DFT results

Within DFT (r2SCAN), interstitial chlorine diffusion in GaN (gallium nitride) (path: the lowest for long-range travel within one plane, charge -1) (remark: a rival form or path lies close; not checked against measurements) is found to have a migration energy Em at ΔV/V0 = -1.5% (hydrostatic) of 1.360 eV, a migration energy Em at ΔV/V0 = +1.5% (hydrostatic) of 1.179 eV, a migration energy at -2% biaxial strain in the (001) plane of 1.588 eV, a migration energy at +2% biaxial strain in the (001) plane of 0.980 eV, a lowest migration barrier over all orientations with uniaxial stress along [100] giving -1% strain of 1.300 eV and a lowest migration barrier over all orientations with uniaxial stress along [100] giving +1% strain of 1.211 eV.
Interstitial hydrogen diffusion in wurtzite BeO (path: the lowest for long-range travel within one plane, charge +1) was studied in DFT (r2SCAN) (remark: a rival form or path lies close; not checked against measurements), where its migration energy Em at ΔV/V0 = -1.5% (hydrostatic) equals 0.670 eV, its migration energy Em at ΔV/V0 = +1.5% (hydrostatic) equals 0.737 eV, its migration energy at -2% biaxial strain in the (001) plane equals 0.636 eV, its migration energy at +2% biaxial strain in the (001) plane equals 0.747 eV, its lowest migration barrier over all orientations with uniaxial stress along [100] giving -1% strain equals 0.651 eV and its lowest migration barrier over all orientations with uniaxial stress along [100] giving +1% strain equals 0.694 eV.
Mg migration by the interstitial mechanism in α-Al2O3 (R-3c) (path: the lowest for long-range travel, charge +2) was studied in DFT (r2SCAN) (remark: a rival form or path lies close; not checked against measurements), where its migration energy Em at ΔV/V0 = -1.5% (hydrostatic) equals 3.028 eV, its migration energy Em at ΔV/V0 = +1.5% (hydrostatic) equals 2.541 eV, its migration energy at -2% biaxial strain in the (001) plane equals 2.803 eV, its migration energy at +2% biaxial strain in the (001) plane equals 2.682 eV, its lowest migration barrier over all orientations with uniaxial stress along [100] giving -1% strain equals 2.772 eV and its lowest migration barrier over all orientations with uniaxial stress along [100] giving +1% strain equals 2.744 eV.
Within DFT (r2SCAN), Cr migration by the interstitial mechanism in HfO2 (Pca21) (path: the lowest for long-range travel along one line, charge +3) (remark: the supercell may bias an open shell's anisotropy; not checked against measurements) is found to have a migration energy Em at ΔV/V0 = -1.5% (hydrostatic) of 3.259 eV, a migration energy Em at ΔV/V0 = +1.5% (hydrostatic) of 3.431 eV, a migration energy at -2% biaxial strain in the (001) plane of 3.157 eV, a migration energy at +2% biaxial strain in the (001) plane of 3.570 eV, a diffusion barrier under uniaxial [100] loading, strain -1% of 3.269 eV and a diffusion barrier under uniaxial [100] loading, strain +1% of 3.431 eV.
Within DFT (r2SCAN), Mg migration by the vacancy mechanism in bixbyite In2O3 (Ia-3) (path: the lowest for long-range travel, on In's site, paired with a vacancy of In, charge -4) (remark: the pair may not be bound; a rival form or path lies close; not checked against measurements) is found to have a migration energy Em at ΔV/V0 = -1.5% (hydrostatic) of 2.043 eV, a migration energy Em at ΔV/V0 = +1.5% (hydrostatic) of 1.955 eV, an activation energy for migration in the most favorable orientation, (001) biaxial strain of -2% of 1.779 eV, an activation energy for migration in the most favorable orientation, (001) biaxial strain of +2% of 1.769 eV, a lowest migration barrier over all orientations with uniaxial stress along [110] giving -1% strain of 1.960 eV and a lowest migration barrier over all orientations with uniaxial stress along [110] giving +1% strain of 1.953 eV.
Nitrogen-vacancy-assisted migration of nitrogen-site phosphorus in β-Si₃N₄ (path: the lowest for long-range travel along one line, charge +1) was studied in DFT (r2SCAN) (remark: a rival form or path lies close; not checked against measurements), where its migration energy Em at ΔV/V0 = -1.5% (hydrostatic) equals 4.916 eV, its migration energy Em at ΔV/V0 = +1.5% (hydrostatic) equals 4.823 eV, its migration energy at -2% biaxial strain in the (001) plane equals 4.934 eV, its migration energy at +2% biaxial strain in the (001) plane equals 4.753 eV, its lowest migration barrier over all orientations with uniaxial stress along [100] giving -1% strain equals 4.921 eV and its lowest migration barrier over all orientations with uniaxial stress along [100] giving +1% strain equals 4.954 eV.
Within DFT (r2SCAN), gallium-vacancy-assisted migration of gallium-site magnesium in β-Ga₂O₃ (C2/m) (path: the lowest for long-range travel along one line, charge -4) (remark: the pair may not be bound; a rival form or path lies close; not checked against measurements) is found to have a migration energy Em at ΔV/V0 = -1.5% (hydrostatic) of 1.948 eV, a migration energy Em at ΔV/V0 = +1.5% (hydrostatic) of 2.056 eV, a migration energy at +2% biaxial strain in the (001) plane of 2.079 eV, a diffusion barrier under uniaxial [100] loading, strain -1% of 1.908 eV and a diffusion barrier under uniaxial [100] loading, strain +1% of 2.096 eV.
Within DFT (r2SCAN), interstitial phosphorus diffusion in 4H-SiC (path: the lowest for long-range travel within one plane, charge +3) (remark: a rival form or path lies close; not checked against measurements) is found to have a migration energy Em at ΔV/V0 = -1.5% (hydrostatic) of 1.249 eV, a migration energy Em at ΔV/V0 = +1.5% (hydrostatic) of 1.724 eV, a migration energy at -2% biaxial strain in the (001) plane of 0.936 eV, a migration energy at +2% biaxial strain in the (001) plane of 2.050 eV, a lowest migration barrier over all orientations with uniaxial stress along [100] giving -1% strain of 1.393 eV and a lowest migration barrier over all orientations with uniaxial stress along [100] giving +1% strain of 1.625 eV.
Within DFT (PBEsol), N migration by the interstitial mechanism in rock-salt TiC (Fm-3m) (path: the lowest for long-range travel) (remark: a rival form or path lies close; not checked against measurements) is found to have a migration energy Em at ΔV/V0 = -1.5% (hydrostatic) of 2.893 eV, a migration energy Em at ΔV/V0 = +1.5% (hydrostatic) of 2.809 eV, an activation energy for migration in the most favorable orientation, (001) biaxial strain of -2% of 2.949 eV, an activation energy for migration in the most favorable orientation, (001) biaxial strain of +2% of 2.767 eV, a lowest migration barrier over all orientations with uniaxial stress along [100] giving -1% strain of 2.867 eV and a lowest migration barrier over all orientations with uniaxial stress along [100] giving +1% strain of 2.829 eV.
Interstitial oxygen diffusion in zinc-blende ZnS (path: the lowest for long-range travel, charge 0) was studied in DFT (r2SCAN) (remark: not checked against measurements), where its migration energy Em at ΔV/V0 = -1.5% (hydrostatic) equals 1.445 eV, its migration energy Em at ΔV/V0 = +1.5% (hydrostatic) equals 1.443 eV, its activation energy for migration in the most favorable orientation, (001) biaxial strain of -2% equals 1.378 eV, its activation energy for migration in the most favorable orientation, (001) biaxial strain of +2% equals 1.422 eV, its lowest migration barrier over all orientations with uniaxial stress along [110] giving -1% strain equals 1.443 eV and its lowest migration barrier over all orientations with uniaxial stress along [110] giving +1% strain equals 1.468 eV.
Within DFT (r2SCAN), interstitial fluorine diffusion in rhombohedral LaAlO₃ (R-3c) (path: the lowest for long-range travel, charge -1) (remark: rough, as the host's stress is far from linear; a rival form or path lies close; depends on the cell's size; not checked against measurements) is found to have a migration energy Em at ΔV/V0 = -1.5% (hydrostatic) of 0.834 eV and a migration energy Em at ΔV/V0 = +1.5% (hydrostatic) of 0.621 eV.
Within DFT (r2SCAN), interstitial phosphorus diffusion in fluorite CaF₂ (path: the lowest for long-range travel within one plane, charge -1) (remark: a rival form or path lies close; it may have changed its form; not checked against measurements) is found to have a migration energy Em at ΔV/V0 = -1.5% (hydrostatic) of 0.183 eV, an activation energy for migration in the most favorable orientation, (001) biaxial strain of -2% of 0.145 eV, an activation energy for migration in the most favorable orientation, (001) biaxial strain of +2% of 0.087 eV and a lowest migration barrier over all orientations with uniaxial stress along [110] giving +1% strain of 0.114 eV.
Interstitial potassium diffusion in m-ZrO₂ (path: the lowest for long-range travel along one line, charge +1) was studied in DFT (r2SCAN) (remark: a rival form or path lies close; not checked against measurements), where its migration energy Em at ΔV/V0 = -1.5% (hydrostatic) equals 2.212 eV, its migration energy Em at ΔV/V0 = +1.5% (hydrostatic) equals 1.942 eV, its migration energy at -2% biaxial strain in the (001) plane equals 2.277 eV, its migration energy at +2% biaxial strain in the (001) plane equals 1.862 eV, its diffusion barrier under uniaxial [100] loading, strain -1% equals 2.149 eV and its diffusion barrier under uniaxial [100] loading, strain +1% equals 2.014 eV.
C migration by the interstitial mechanism in HfZrO4 (Pc) (an ordered alloy, path: the lowest for long-range travel along one line, charge +4) was studied in DFT (r2SCAN) (remark: a rival form or path lies close; not checked against measurements), where its migration energy Em at ΔV/V0 = -1.5% (hydrostatic) equals 1.004 eV, its migration energy Em at ΔV/V0 = +1.5% (hydrostatic) equals 1.135 eV, its migration energy at -2% biaxial strain in the (001) plane equals 1.005 eV, its migration energy at +2% biaxial strain in the (001) plane equals 1.146 eV, its diffusion barrier under uniaxial [100] loading, strain -1% equals 1.043 eV and its diffusion barrier under uniaxial [100] loading, strain +1% equals 1.099 eV.
W migration by the vacancy mechanism in fluorite-type CoSi2 (Fm-3m) (path: the lowest for long-range travel, on Co's site, paired with a vacancy of Co) was studied in DFT (PBEsol) (remark: not checked against measurements), where its migration energy Em at ΔV/V0 = -1.5% (hydrostatic) equals 2.668 eV, its migration energy Em at ΔV/V0 = +1.5% (hydrostatic) equals 2.488 eV, its activation energy for migration in the most favorable orientation, (001) biaxial strain of -2% equals 2.462 eV, its activation energy for migration in the most favorable orientation, (001) biaxial strain of +2% equals 2.410 eV, its lowest migration barrier over all orientations with uniaxial stress along [100] giving -1% strain equals 2.561 eV and its lowest migration barrier over all orientations with uniaxial stress along [100] giving +1% strain equals 2.497 eV.
Mg migration by the vacancy mechanism in Al (Fm-3m) (path: the lowest for long-range travel, on Al's site, paired with a vacancy of Al) was studied in DFT (PBEsol) (remark: a rival form or path lies close; this method missed its lab check), where its migration energy Em at ΔV/V0 = -1.5% (hydrostatic) equals 0.591 eV, its migration energy Em at ΔV/V0 = +1.5% (hydrostatic) equals 0.542 eV, its activation energy for migration in the most favorable orientation, (111) biaxial strain of -2% equals 0.589 eV, its activation energy for migration in the most favorable orientation, (111) biaxial strain of +2% equals 0.527 eV, its lowest migration barrier over all orientations with uniaxial stress along [100] giving -1% strain equals 0.546 eV and its lowest migration barrier over all orientations with uniaxial stress along [100] giving +1% strain equals 0.517 eV.
Within DFT (r2SCAN), interstitial silver diffusion in CuAu-I ordered In₀.₅Ga₀.₅As (P-4m2) (an ordered alloy, path: the lowest for long-range travel, charge +1) (remark: a rival form or path lies close; not checked against measurements) is found to have a migration energy Em at ΔV/V0 = -1.5% (hydrostatic) of 0.339 eV, a migration energy Em at ΔV/V0 = +1.5% (hydrostatic) of 0.300 eV, a migration energy at -2% biaxial strain in the (001) plane of 0.346 eV, a migration energy at +2% biaxial strain in the (001) plane of 0.297 eV, a diffusion barrier for the most favourable orientation under uniaxial loading along [100] of the tetragonal unit cell, strain -1% of 0.307 eV and a diffusion barrier for the most favourable orientation under uniaxial loading along [100] of the tetragonal unit cell, strain +1% of 0.296 eV.
Within DFT (PBEsol), rhodium-vacancy-assisted migration of rhodium-site zirconium in Rh (path: the lowest for long-range travel) (remark: this method missed its lab check) is found to have a migration energy Em at ΔV/V0 = -1.5% (hydrostatic) of 2.132 eV, a migration energy Em at ΔV/V0 = +1.5% (hydrostatic) of 1.972 eV, an activation energy for migration in the most favorable orientation, (111) biaxial strain of -2% of 2.143 eV, an activation energy for migration in the most favorable orientation, (111) biaxial strain of +2% of 1.863 eV, a lowest migration barrier over all orientations with uniaxial stress along [100] giving -1% strain of 1.992 eV and a lowest migration barrier over all orientations with uniaxial stress along [100] giving +1% strain of 1.935 eV.
Within DFT (r2SCAN), interstitial ruthenium diffusion in sinoite (Si₂N₂O) (path: the lowest for long-range travel along one line, charge +1) (remark: a rival form or path lies close; the supercell may bias an open shell's anisotropy; not checked against measurements) is found to have a migration energy Em at ΔV/V0 = -1.5% (hydrostatic) of 0.689 eV, a migration energy Em at ΔV/V0 = +1.5% (hydrostatic) of 0.532 eV, a migration energy at -2% biaxial strain in the (001) plane of 0.840 eV, a migration energy at +2% biaxial strain in the (001) plane of 0.421 eV, a diffusion barrier under uniaxial [100] loading, strain -1% of 0.611 eV and a diffusion barrier under uniaxial [100] loading, strain +1% of 0.607 eV.
Interstitial nitrogen diffusion in tetragonal GeO₂ (path: the lowest for long-range travel, charge -1) was studied in DFT (r2SCAN) (remark: a rival form or path lies close; not checked against measurements), where its migration energy Em at ΔV/V0 = -1.5% (hydrostatic) equals 1.991 eV, its migration energy Em at ΔV/V0 = +1.5% (hydrostatic) equals 2.128 eV, its migration energy at -2% biaxial strain in the (001) plane equals 1.629 eV, its migration energy at +2% biaxial strain in the (001) plane equals 2.416 eV, its lowest migration barrier over all orientations with uniaxial stress along [100] giving -1% strain equals 2.040 eV and its lowest migration barrier over all orientations with uniaxial stress along [100] giving +1% strain equals 2.143 eV.
Within DFT (r2SCAN), interstitial manganese diffusion in C (Fd-3m) (path: the lowest for long-range travel, charge +1) (remark: a rival form or path lies close; a doubtful electronic state; this method missed its lab check) is found to have a migration energy Em at ΔV/V0 = -1.5% (hydrostatic) of 2.181 eV, a migration energy Em at ΔV/V0 = +1.5% (hydrostatic) of 2.051 eV, an activation energy for migration in the most favorable orientation, (001) biaxial strain of -2% of 2.221 eV and an activation energy for migration in the most favorable orientation, (001) biaxial strain of +2% of 1.837 eV.
Molybdenum-vacancy-assisted migration of molybdenum-site copper in Mo (path: the lowest for long-range travel) was studied in DFT (PBEsol) (remark: this method missed its lab check), where its migration energy Em at ΔV/V0 = -1.5% (hydrostatic) equals 1.266 eV, its migration energy Em at ΔV/V0 = +1.5% (hydrostatic) equals 1.293 eV, its activation energy for migration in the most favorable orientation, (110) biaxial strain of -2% equals 1.174 eV, its activation energy for migration in the most favorable orientation, (110) biaxial strain of +2% equals 1.197 eV, its lowest migration barrier over all orientations with uniaxial stress along [100] giving -1% strain equals 1.259 eV and its lowest migration barrier over all orientations with uniaxial stress along [100] giving +1% strain equals 1.263 eV.
Within DFT (PBEsol), Ru migration by the vacancy mechanism in hcp Ru (P63/mmc) (path: a nearest-neighbour hop in the basal plane) (remark: this method missed its lab check) is found to have a migration energy Em at ΔV/V0 = -1.5% (hydrostatic) of 2.527 eV, a migration energy Em at ΔV/V0 = +1.5% (hydrostatic) of 2.349 eV, a migration energy at -2% biaxial strain in the (001) plane of 2.557 eV, a migration energy at +2% biaxial strain in the (001) plane of 2.268 eV, a lowest migration barrier over all orientations with uniaxial stress along [100] giving -1% strain of 2.401 eV and a lowest migration barrier over all orientations with uniaxial stress along [100] giving +1% strain of 2.376 eV.
Gold-vacancy-assisted migration of gold-site tungsten in Au (path: the lowest for long-range travel) was studied in DFT (PBEsol) (remark: this method missed its lab check), where its migration energy Em at ΔV/V0 = -1.5% (hydrostatic) equals 1.957 eV, its migration energy Em at ΔV/V0 = +1.5% (hydrostatic) equals 1.829 eV, its activation energy for migration in the most favorable orientation, (111) biaxial strain of -2% equals 1.960 eV, its activation energy for migration in the most favorable orientation, (111) biaxial strain of +2% equals 1.878 eV, its lowest migration barrier over all orientations with uniaxial stress along [100] giving -1% strain equals 1.867 eV and its lowest migration barrier over all orientations with uniaxial stress along [100] giving +1% strain equals 1.823 eV.
Silicon-vacancy-assisted migration of silicon-site boron in C54-TiSi₂ (path: the lowest for long-range travel along one line) was studied in DFT (PBEsol) (remark: a rival form or path lies close; not checked against measurements), where its migration energy Em at ΔV/V0 = -1.5% (hydrostatic) equals 0.750 eV, its migration energy Em at ΔV/V0 = +1.5% (hydrostatic) equals 0.764 eV, its migration energy at -2% biaxial strain in the (001) plane equals 0.744 eV, its migration energy at +2% biaxial strain in the (001) plane equals 0.765 eV, its diffusion barrier under uniaxial [100] loading, strain -1% equals 0.777 eV and its diffusion barrier under uniaxial [100] loading, strain +1% equals 0.755 eV.
Within DFT (r2SCAN), nitrogen-vacancy-assisted migration of nitrogen-site phosphorus in AlN (aluminum nitride) (path: the lowest for long-range travel within one plane, charge +1) (remark: a rival form or path lies close; not checked against measurements) is found to have a migration energy Em at ΔV/V0 = -1.5% (hydrostatic) of 5.032 eV, a migration energy Em at ΔV/V0 = +1.5% (hydrostatic) of 4.849 eV, a migration energy at -2% biaxial strain in the (001) plane of 4.931 eV, a migration energy at +2% biaxial strain in the (001) plane of 4.847 eV, a lowest migration barrier over all orientations with uniaxial stress along [100] giving -1% strain of 4.894 eV and a lowest migration barrier over all orientations with uniaxial stress along [100] giving +1% strain of 4.893 eV.
Interstitial tantalum diffusion in Ge (path: the lowest for long-range travel, charge +1) was studied in DFT (r2SCAN) (remark: this method missed its lab check), where its migration energy Em at ΔV/V0 = -1.5% (hydrostatic) equals 1.176 eV, its migration energy Em at ΔV/V0 = +1.5% (hydrostatic) equals 0.959 eV, its activation energy for migration in the most favorable orientation, (001) biaxial strain of -2% equals 1.214 eV, its activation energy for migration in the most favorable orientation, (001) biaxial strain of +2% equals 0.837 eV, its lowest migration barrier over all orientations with uniaxial stress along [110] giving -1% strain equals 1.086 eV and its lowest migration barrier over all orientations with uniaxial stress along [110] giving +1% strain equals 0.965 eV.
Within DFT (PBEsol), interstitial boron diffusion in rock-salt TaC (Fm-3m) (path: the lowest for long-range travel) (remark: a rival form or path lies close; not checked against measurements) is found to have a migration energy Em at ΔV/V0 = -1.5% (hydrostatic) of 1.579 eV, a migration energy Em at ΔV/V0 = +1.5% (hydrostatic) of 1.407 eV, an activation energy for migration in the most favorable orientation, (001) biaxial strain of +2% of 1.117 eV, a lowest migration barrier over all orientations with uniaxial stress along [100] giving -1% strain of 1.420 eV and a lowest migration barrier over all orientations with uniaxial stress along [100] giving +1% strain of 1.391 eV.
Tantalum-vacancy-assisted migration of tantalum-site silicon in θ-TaN (P-6m2) (path: the lowest for long-range travel within one plane) was studied in DFT (PBEsol) (remark: not checked against measurements), where its migration energy Em at ΔV/V0 = -1.5% (hydrostatic) equals 3.733 eV, its migration energy Em at ΔV/V0 = +1.5% (hydrostatic) equals 3.490 eV, its migration energy at -2% biaxial strain in the (001) plane equals 3.875 eV, its migration energy at +2% biaxial strain in the (001) plane equals 3.216 eV, its lowest migration barrier over all orientations with uniaxial stress along [100] giving -1% strain equals 3.596 eV and its lowest migration barrier over all orientations with uniaxial stress along [100] giving +1% strain equals 3.526 eV.
Within DFT (PBEsol), interstitial fluorine diffusion in W (path: the lowest for long-range travel) (remark: this method missed its lab check) is found to have a migration energy Em at ΔV/V0 = -1.5% (hydrostatic) of 0.365 eV, a migration energy Em at ΔV/V0 = +1.5% (hydrostatic) of 0.354 eV, an activation energy for migration in the most favorable orientation, (110) biaxial strain of -2% of 0.291 eV, an activation energy for migration in the most favorable orientation, (110) biaxial strain of +2% of 0.167 eV, a lowest migration barrier over all orientations with uniaxial stress along [100] giving -1% strain of 0.334 eV and a lowest migration barrier over all orientations with uniaxial stress along [100] giving +1% strain of 0.306 eV.
Within DFT (r2SCAN), Ga migration by the vacancy mechanism in BN (F-43m) (path: the lowest for long-range travel, on B's site, paired with a vacancy of B, charge -3) (remark: a rival form or path lies close; not checked against measurements) is found to have a migration energy Em at ΔV/V0 = -1.5% (hydrostatic) of 3.312 eV, a migration energy Em at ΔV/V0 = +1.5% (hydrostatic) of 3.290 eV, an activation energy for migration in the most favorable orientation, (001) biaxial strain of -2% of 3.095 eV, an activation energy for migration in the most favorable orientation, (001) biaxial strain of +2% of 3.086 eV, a lowest migration barrier over all orientations with uniaxial stress along [110] giving -1% strain of 3.287 eV and a lowest migration barrier over all orientations with uniaxial stress along [110] giving +1% strain of 3.263 eV.
Niobium-vacancy-assisted migration of niobium-site zinc in Nb (path: the lowest for long-range travel) was studied in DFT (PBEsol) (remark: this method makes the host too soft in shear; an unconfirmed saddle; this method missed its lab check), where its migration energy Em at ΔV/V0 = -1.5% (hydrostatic) equals 0.670 eV, its migration energy Em at ΔV/V0 = +1.5% (hydrostatic) equals 0.601 eV, its activation energy for migration in the most favorable orientation, (110) biaxial strain of -2% equals 0.611 eV, its activation energy for migration in the most favorable orientation, (110) biaxial strain of +2% equals 0.597 eV, its lowest migration barrier over all orientations with uniaxial stress along [100] giving -1% strain equals 0.649 eV and its lowest migration barrier over all orientations with uniaxial stress along [100] giving +1% strain equals 0.646 eV.